Calculated properties

crystal	space group	system	functional	remark	result
dysprosium indium selenide (Dy3InSe2)	P-3m1, No. 164	-	r2SCAN+rVV10	-	volumetric mass density 8.40 g cm⁻³; formation energy ΔE_cp relative to the most competing phases 29 meV per atom; N(E_F) 0.46 per eV per atom
Zr2Be17 intermetallic	R-3m, No. 166	-	r2SCAN+rVV10	-	ΔE_f -0.26 eV per atom
MoPt2-type WPt2	-	-	r2SCAN	-	shear modulus of elasticity 149 GPa; Young's modulus E 386 GPa
LiAl31	Pm-3m	dilute Li solute	r2SCAN	-	enthalpy of solution of the dopant -0.23 eV; dopant ΔH_sol at saturation 0.16 eV; impurity relaxation volume Ω_rel 0.2 Å3; binding energy E_bind between a dopant atom and a vacancy -0.08 eV
ZnAsS3	C2/m, No. 12	-	r2SCAN+rVV10	-	shear modulus of elasticity 20 GPa; Young's modulus E 50 GPa
Si3As4	I-42m	-	DD-r2SCANH with spin-orbit coupling	-	theoretical VBM–CBM gap 0.61 eV
Sc2SeS	R3m	-	r2SCAN	-	K_0 97 GPa
Sr2MgH6	P-3m1	-	HSE06	-	theoretical VBM–CBM gap 3.72 eV
scandium tantalum nitride (ScTaN2)	P63/mmc, No. 194	(11-20) surface plane	r2SCAN	on (11−20), with the saddle 1.18 eV below the gas	r2SCAN activation energy for H2O dissociation from the gas phase 0.00 eV
Cu2GaAlO4	P-3m1	-	r2SCAN	-	net magnetic moment μ 0.00 μB/atom
ScIn3O6	Ia-3	-	HSE06	-	theoretical minimum direct band gap 3.60 eV
Hg4SiS6	Cc, No. 9	-	r2SCAN+rVV10	-	net magnetic moment μ 0.00 μB/atom